Calculated properties

Task: estimate the r²SCAN+rVV10 result for MgMnCu₂S₄(100) (space group I-42m, No. 121) (13.3 Å slab).
Answer: calculated VBM–CBM gap 0.0 eV

Task: estimate the r²SCAN+SOC result for Au₃Cu₂(001) (space group C2/m, No. 12) (13.4 Å slab).
Answer: vacuum work function 4.9 eV

Task: estimate the r²SCAN result for a neutral yttrium vacancy (V_Y) in Y₂AuZn₇ (space group P-4m2, No. 115) (30 atoms/cell).
Answer: electronic DOS in a window of about ±0.4 eV centered on the Fermi energy 0.495 states/eV per atom

Q: What does HSE give for chlorine incorporated on the sulfur sublattice (Cl_S) in Sc₄PSe₂S (space group P2/m, No. 10) (substituted fraction x = 1/4)?
A: The electronic DOS in a window of about ±0.4 eV centered on the Fermi energy is 0.365 states/eV per atom.

Task: estimate the r²SCAN0 result for Ag substituting for V in YVO4 (space group C2/c) (1 in 4) (remark: doubtful).
Answer: calculated widest gap in the density of states around EF 2.500 eV
As measured, undoped YVO4 (I41/amd) has a band gap of 3.5 eV.

Task: estimate the r²SCAN+D3(BJ)-ATM result for Pd8InSn2 (space group Immm).
Answer: calculated VBM–CBM gap 0.0 eV

Q: What does vdW-DF2 give for silver incorporated on the mercury sublattice (Ag_Hg) (site 1 of 2) in ordered Hg₀.₅Zn₀.₅Te (space group P2, No. 3) (substituted fraction x = 1/6)?
A: The calculated HOMO-LUMO energy gap ΔEHL is 0.000 eV.

Task: estimate the vdW-DF-cx result for thallium incorporated on the indium sublattice (Tl_In) in LaInAl (space group Pnma, No. 62) (x_Tl = 25%).
Answer: electronic DOS in a window of about ±0.4 eV centered on the Fermi energy 0.685 states/eV per atom

Task: estimate the r²SCAN+D3(BJ) result for a two-dimensional (2D) nanosheet of Nb₂Se₃ (space group P3m1, No. 156) (2L) (remark: doubtful).
Answer: vacuum work function 5.3 eV

Q: What does r²SCAN give for LiAlO₂(110) (space group I4₁/amd, No. 141) (5.5 Å slab)?
A: The E_vac − E_VBM is 6.2 eV.

Task: estimate the mBEEF result for a neutral indium antisite on the bismuth site (In_Bi) in Au₄InBiSb₂ (space group I4/mmm, No. 139) (relative to the pure elements, supercell of 32 atoms) (remark: doubtful: it includes the strain energy of another functional's geometry).
Answer: E_f -0.3 eV

Task: estimate the r²SCAN result for rhombohedral NdOF(0001) (space group R-3m, No. 166) (13.0 Å slab) (remark: doubtful: the cell isn't fully relaxed).
Answer: CBM depth below vacuum 3.2 eV